Simulation summary

formula; symmetry; system; theory; remark; result
PtGeAs; F-43m; -; LDA; -; "density 10.54 g/cm³; nearest-neighbor distance averaged over all atoms 2.598 Å; lattice parameter along the a axis 5.999 Å; ⟨d_NN⟩ (Pt site, 8-fold coordination) 2.598 Å"
Ti₂VS₄Se₂; -; two-dimensional (2D) nanosheet, keeping the Hf₂VS₄Se₂ lattice; PBE; -; net spin moment 0.1 μB/atom
GaAl₂Sb₃; Cc; -; PBE; -; relative energy E_rel (reference: Imm2 ordering) -0.026 meV/atom
cubic lead scandium niobate; -; -; PBE; -; E_f -2.2 eV atom⁻¹
MgZnSn₂O₆; R3; at a pressure of 6 GPa; r2SCAN; -; mean atomic volume 11 Å³ per atom
TaNbCN; Pmm2; uniaxially strained by +3% along [010]; PET-OMat-S (machine-learned potential); -; mean atomic volume 12 Å³ per atom
Cs2AgTaS4; Fddd; -1.5% uniaxial strain along [100]; PBEsol; -; "hole effective mass (harmonic mean over directions) 1.597 m_e; ΔE vs. the undeformed cell 1.435 meV/atom; uniaxial stress (+ tensile, − compressive) -0.936 GPa"
CuAuZn₂Ge₂; R3m; -; WC; -; calculated band gap E_g 0.0 eV
In₂GaP₃; P3m1; +1.5% biaxial strain in (0001), no Poisson relaxation; GLLB-SC; -; hole effective mass (harmonic mean over directions) 0.194 m_e
K2GdIn7; Cmcm; -; PBE+U; -; E_f -0.2 eV atom⁻¹
ordered MoSe₀.₇₅S₁.₂₅; Cm; -3.6% (100) biaxial strain; r2SCAN+D3(BJ); -; mean atomic volume 18 Å³ per atom
Ir₂NiSi₆; P-3m1; -; PBE; -; "density 7.538 g/cm³; nearest-neighbor distance averaged over all atoms 2.419 Å; lattice parameter along the a axis 3.987 Å; cell length c 9.786 Å; ⟨d_NN⟩ (Ir site, 8-fold coordination) 2.464 Å"
PZT 50/50; Pmm2; +0.5% (010) biaxial strain; PBEsol; -; "ΔE vs. the undeformed cell 0.289 meV/atom; average in-plane normal stress (+ tensile, − compressive) 0.952 GPa"
Ni₃Ag₃Sn₂; Pmm2; uniaxially strained by -1.6% along [001]; PBE; -; "largest Ni–ligand distance in the first coordination shell 3.155 Å; mean strain normal to the load axis 0.577 %"
niobium monosulfide; F-43m; -; LDA; doubtful: it includes the strain energy of another functional's geometry; ΔE relative to P-6m2 747.1 meV/atom
Ag₂InSn; P3m1; -; r2SCAN; doubtful: it includes the strain energy of another functional's geometry; E_f 0.1 eV atom⁻¹